amorphous In-Ga oxide (In:Ga = 3:1), H on metal at an O vacancy holding one H (charge -1; with two electrons trapped on metals) by LAK on r2SCAN geometries (remark: such values missed their lab check, which had only other elements; a learned potential made the glass; most sites may ionize in a larger cell; some sites include a lasting rearrangement of the glass; most sites are probably less stable than at charge +1) => mean magnitude of the ²H quadrupolar coupling constant C_Q over 9 sites 0.074 MHz, minimum magnitude of the ²H quadrupolar coupling constant C_Q over 9 sites 0.055 MHz, max. absolute ²H QCC (C_Q, 9 sites) 0.099 MHz, variability (1 SD) in the magnitude of the ²H QCC (C_Q) across 9 sites 0.015 MHz
Σ57 (871)[-111] symmetric tilt grain boundary in bcc W by r2SCAN + Landauer transport (remark: this method missed its lab check) => AR 1.04 fΩ m², mean electron reflection probability 45.6 %, Landauer conductance per unit cross-sectional area 0.4404 ×10¹⁵ S/m²
HF2⁻-mediated Sc–O bond scission in the Sc2O3 model cluster Sc(OH)2(H2O)-OSc(OH)2(H2O) in water, pathway with the entering group first bound to the metal, at 1 M etchant with 3 more explicit waters by ωB97M-V/C-PCM//B3LYP-D4 (remark: this method missed its lab check; includes the metal's uptake of water; the metal may hold too few waters; forms with a further bridge, which can be much lower, were left out) => Gibbs free energy of the third intermediate (bond intact, new non-water ligand on the metal) relative to the separated reactants at 25 °C -131.7 kJ/mol, ΔG_TS4 relative to the sum of the isolated reactants (Sc-O scission, T = 25 °C) -107.2 kJ/mol, ΔG_PC relative to isolated reactants (T = 25 °C) -103.6 kJ/mol
bare anatase TiO2(101) after chlorine-for-oxygen substitution (1.7 O nm⁻² replaced, Cl:O exchange ratio 2:1), 1.16 nm² supercell by r2SCAN+rVV10 => Q_Bader (mean, before modification) of surface Ti that ends up bonded to 1 added Cl 2.31 e, avg. Bader partial charge, surface Ti carrying 1 added Cl, after modification 2.30 e, pre-modification average Ti–O back-bond distance (bonds that remain unbroken) at surface Ti sites that bind 1 added Cl 1.950 Å, mean d(Ti–O) of intact back bonds, post-modification, surface Ti with 1 added Cl 1.942 Å
model 2 of the a-SiO2/a-InGaZnO4 interface with a nearby oxygen vacancy, distance to interface 1 = 5.7 Å, in a-SiO2, Si coordination number 2, E_F − E_VBM(a-InGaZnO4) = 0, μ from the O2 molecule by HISS (remark: one site in one model; not checked against measurements) => defect formation energy E_f for q = +2 1.25 eV, defect formation energy E_f for q = +1 4.61 eV, defect formation energy E_f for q = 0 5.45 eV
Te vacancy filled by N2 in a freestanding 2H-MoTe2 monolayer by dielectric-dependent range-separated hybrid r2SCAN (remark: a charge is only barely stable) => favoured charge state q for E_F in the middle of the gap 0.00 e, most positive stable charge state 2 e, lowest accessible stable charge state q -1 e
HfS⁻ → S⁻ + Hf (gas phase) by ωB97M-V//ωB97X-D3(BJ) (remark: not checked against measurements; includes a large, rough spin-orbit shift; an atom's spin-orbit lowering may be too small) => 0 K dissociation energy 4.89 eV
a-Si3N4 with 4.3 NH2 sites and 4.3 NH sites per nm² of surface, O atom (in CH3O3S; bonded to S, and to Si of the surface) of reacted MeSO3H (split into CH3O3S (on Si) and H (on N)), adsorbed at a surface density of 0.86 × 10¹⁴ per cm² by PBEsol ΔSCF on r2SCAN+rVV10 geometries (remark: not checked against measurements; one small patch, and a learned potential made the glass; the surface is metastable, as it has a lower form; other products may be lower) => O 1s core-electron binding energy (CEBE) shift referenced to O attached to S in an isolated CH3SO3H molecule -1.12 eV